NiAl (Pm-3m, #221), free-standing 3.06 nm thick (111) film, 37 atomic layers, Al-terminated on both sides, T = 300 K, transport along [10-1], projected onto atomic spheres
functional: r²SCAN
layer-resolved ballistic conductance fraction (layer 13 from the top, Al plane): 0.5 %
layer-resolved ballistic conductance fraction (layer 14 from the top, Ni plane): 5.1 %
layer-resolved ballistic conductance fraction (layer 15 from the top, Al plane): 0.5 %
layer-resolved ballistic conductance fraction (layer 16 from the top, Ni plane): 4.9 %
layer-resolved ballistic conductance fraction (layer 17 from the top, Al plane): 0.5 %
layer-resolved ballistic conductance fraction (layer 18 from the top, Ni plane): 5.4 %

Cu (Fm-3m, #225), free-standing 0.51 nm thick (110) film, 4 monolayers, 300 K, transport along [1-10], projected onto atomic spheres
functional: r²SCAN
G_layer/G_total (ballistic, layer 1 from the top): 24.9 %
G_layer/G_total (ballistic, layer 2 from the top): 25.1 %